First-principles data

[DFT (r2SCAN)] MnPdAs6 (space group C2/m): formation energy per atom = -0.21 eV/atom
[DFT (r2SCAN)] Ag2TeO4 (space group No. 12): formation energy per atom = -0.64 eV/atom
[DFT (r2SCAN)] SrAgAu10 (space group Pmmm): formation energy per atom = -0.22 eV/atom
[DFT (r2SCAN)] Al2CuNi3Zr2 (space group No. 156): formation energy per atom = -0.58 eV/atom
[DFT (r2SCAN)] Sn2YLa9 (space group No. 123): formation energy per atom = -0.34 eV/atom
[DFT (r2SCAN)] HfNpCe2N6 (space group No. 14): formation energy per atom = -1.59 eV/atom
[DFT (r2SCAN)] Sr2AgRhO5 (space group Cmcm): formation energy per atom = -1.71 eV/atom
[r²SCAN+rVV10] Li2TlYBr6 (space group R3): formation energy per atom = -1.71 eV/atom